Computed values

a (112)-oriented kesterite Ag$_{2}$ZnSiS$_{4}$ surface was studied in r2SCAN+rVV10, where its γ$_{surf}$ equals 0.71 J/m^2.
Within DFT-HSE06, CsHoZnSe$_{3}$ in No. 63 (remark: 4f levels left out) is found to have a theoretical direct gap E$_{g}$^dir of 3.13 eV and a theoretical band gap including spin-orbit coupling of 3.01 eV.
Within r2SCAN+rVV10, a neutral indium-site vacancy ($\mathrm{V_{In}}$) in Sm$_{2}$InTe in No. 63 (remark: 4f moments left out) is found to have a change in net magnetic moment per vacancy of 0.00 μ_B.
Within r2SCAN+rVV10, a (100)-oriented spinel Lu$_{2}$MgSe$_{4}$ surface is found to have a γ$_{surf}$ of 0.71 J/m^2.
Within r2SCAN+rVV10, W$_{2}$CuAl$_{5}$ in No. 115 is found to have a bulk elastic modulus of 169 GPa.
β1-F6K2U was studied in r2SCAN+rVV10, where its magnetic moment per atom equals 0.00 μB per atom.
Ba$_{3}$TiO$_{5}$ in No. 140 was studied in DFT-r2SCAN, where its hole polaron level above the VBM equals 1.30 eV and its energy gain upon hole self-trapping equals 0.52 eV.
DyZnSn in No. 194 was studied in r2SCAN+rVV10, where its theoretical density equals 8.52 g/cm3, its energy above the convex hull of competing phases equals -63 meV per atom and its density of states at the Fermi level equals 0.15 per eV per atom.
Within r2SCANh, Bi$_{8}$ZrSi$_{7}$O$_{28}$ in No. 8 is found to have an E$_{form}$ of -2.25 eV/atom.
CaMg$_{7}$In$_{8}$Se$_{16}$S$_{4}$ in No. 156 was studied in HSE06+D3, where its E$_{form}$ equals -1.07 eV/atom.
Within DFT-r2SCAN, the (211) surface of HfNi4As2 in P42/mnm (no spin) is found to have an E$_{vac}$ − E$_{F}$ of 4.57 eV.
LuTaO4 in P2/c was studied in an optimally tuned hybrid (PBE-based, with a spin-orbit correction), where its min. direct gap minus E$_{g}$ (optimally tuned hybrid DFT) equals 0.13 eV.
Within DFT-r2SCAN, a (104)-oriented Sc$_{3}$TiNi$_{4}$ surface in No. 123 (no spin) is found to have a γ$_{surf}$ of 1.54 J/m^2.
Within r2SCAN+rVV10, Y2GaSi in P21/m is found to have a G of 63 GPa and a Young's modulus E of 151 GPa.
a (21-30)-oriented MnAl$_{5}$ surface in No. 189 was studied in DFT-r2SCAN, where its γ$_{surf}$ equals 1.15 J/m^2.
Within r2SCAN+rVV10, Eu$_{2}$HgTl in No. 225 is found to have a maximum magnetic moment on an individual atom of 6.92 μ_B, a net magnetization of 0.00 T, an absolute spin polarisation at the Fermi level of 0.00 % and an energy of the lowest non-ferromagnetic order relative to the ferromagnetic state of -37 meV per magnetic atom.
Within r2SCAN+D4, HoSeBr in Pmmn is found to have an atomic volume of 30.7 Å³/atom.
Within DFT-r2SCAN, Y$_{3}$Ni$_{6}$Si$_{5}$ in No. 71 is found to have a magnetic moment per atom of 0.00 μB per atom.
Within r2SCAN+rVV10, CdSnSb2 in I-42d is found to have a theoretical density of 5.73 g/cm3, an energy above the convex hull of competing phases of -5 meV per atom and an atomization energy per atom of 2.65 eV/atom.
Within DFT-r2SCAN, the (011) surface of La27RhPt17 in P1 is found to have a γ$_{surf}$ of 0.82 J/m^2.
Within DFT-r2SCAN, C$_{2}$H$_{4}$N$_{4}$ in No. 9 is found to have a magnetic moment per atom of 0.00 μB per atom.
CaSnSiO$_{5}$ in No. 15 was studied in DFT-HSE06, where its theoretical direct gap E$_{g}$^dir equals 5.43 eV and its theoretical band gap including spin-orbit coupling equals 5.33 eV.
a (001)-oriented Na$_{2}$Sm$_{2}$Ti$_{3}$O$_{10}$ surface in No. 139 was studied in the study of adsorption in HSE06+D4 (starting from r2SCAN's structures), where its OH adsorption energy (HSE06+D4) equals 2.259 eV.
Y$_{5}$BiTe$_{5}$ in No. 12 was studied in r2SCAN+rVV10, where its E$_{form}$ equals -1.57 eV/atom.
Within DFT-r2SCAN, a (100)-oriented TiNb$_{2}$ surface in No. 12 is found to have an E$_{vac}$ − E$_{F}$ of 4.38 eV.
Within DFT-r2SCAN, Nd$_{3}$HoZr$_{4}$O$_{14}$ in No. 166 is found to have a G of 95 GPa and a Young's modulus E of 242 GPa.
a (110)-oriented Th$_{3}$Ni$_{3}$Sn$_{4}$ surface in No. 220 was studied in DFT-r2SCAN (remark: on (110), with the saddle 0.58 eV below the gas), where its energy barrier for dissociating gaseous H$_{2}$S on the surface (r²SCAN) equals 0.00 eV.
AgMg8Al15O32 in R-3m was studied in DFT-r2SCAN, where its bulk elastic modulus equals 195 GPa.
Within DFT-r2SCAN, Sc$_{4}$SiS$_{3}$ in No. 139 is found to have a bulk elastic modulus of 97 GPa.
Within DFT-r2SCAN, the (103) surface of Ti2V2Ru in I4/mmm is found to have an E$_{vac}$ − E$_{F}$ of 3.94 eV.
Sb(BF$_{4}$)F$_{4}$ in No. 63 was studied in DFT-r2SCAN, where its theoretical direct gap E$_{g}$^dir equals 5.57 eV.
Within r2SCAN+rVV10, a neutral antimony-site vacancy ($\mathrm{V_{Sb}}$) in AgSbBr$_{4}$ in No. 13 (Sb-rich) is found to have a formation energy E$_{f}$ of 3.27 eV.